Fe2CoPt3Ni2 (space group #47), ruthenium dopant on an iron site, substituted fraction x = 1/8 | r2SCAN meta-GGA | density of states within about 0.4 eV of the Fermi level: 0.497 states/eV per atom | spin polarisation near the Fermi level: -39.78 % | net spin moment of the cell: 43.76 μB | largest spin moment on one atom: 3.392 μB
Ca2IrPd3Ga4 (space group P-4m2), neutral Ir interstitial, 30-atom cell, from the pure elements | BEEF-vdW (remark: doubtful: it includes the strain energy of another functional's geometry) | formation energy: 1.35 eV
HfNb2Sb (space group Cmcm), (001) surface, 7.1 Å film | HISS | work function: 3.93 eV
Zn2Ga4SeS7 (space group #6) | DFT-LDA (remark: doubtful: it includes the strain energy of another functional's geometry) | formation energy: -0.70 eV per atom
(1 1 0) Hf5Te4 surface (space group #87), film thickness 15.0 Å | r2SCAN meta-GGA | density of states within about 0.2 eV of the Fermi level: 0.509 states/eV per atom
Pb2TiRuO6 (space group #6) | SCAN+rVV10 (remark: doubtful: the gap is so narrow that the bands may be inverted) | mean electron effective mass: 1.99 electron masses
(0 0 1) Pt6NiZn2 surface (space group #69), film thickness 11.7 Å | HSE06 hybrid DFT | calculated band gap: 0.00 eV
Sc3HfC2S2 (space group #156) | r2SCAN meta-GGA | lattice constant a: 3.428 Å | lattice constant c: 11.95 Å | density: 5.485 g/cm³ | mean distance to the nearest neighbour: 2.394 Å | shortest distance between two atoms: 2.287 Å
(1 0 0) HfPd2Si2 surface (space group #139), film thickness 5.8 Å | r2SCAN meta-GGA | mean distance to the nearest neighbour: 2.460 Å | distance between the film's outermost nuclei: 4.241 Å | shortest distance between two atoms: 2.289 Å
Cs2MoO2S2 (space group C2/c), (001) surface, 13.1 Å film | DFT (PBEsol) | surface energy: 0.12 J/m²
Ru4Al3B2 (space group #123), neutral interstitial carbon atom, periodic cell with 36 atoms | DFT (PBEsol) | density of states within about 0.4 eV of the Fermi level: 0.305 states/eV per atom
elpasolite-type K2LiFeF6, neutral potassium vacancy, periodic cell with 30 atoms | DFT (PBEsol) (remark: doubtful) | calculated widest gap near the Fermi level: 1.224 eV
(11-20) CoNi2InSb surface (space group #187), film thickness 4.1 Å | r2SCAN meta-GGA | surface energy: 1.17 J/m²
Ta4NbAu (space group #38) | HSEsol | calculated band gap: 0.00 eV
NiAl3 (space group Pmmm), Co substituting for Ni, 1 in 8 | BEEF-vdW | density of states within about 0.4 eV of the Fermi level: 0.428 states/eV per atom
Rb2H2Te (space group C2/c), (010) surface, 8.9 Å film | HSE06 hybrid DFT | ionization potential: 3.99 eV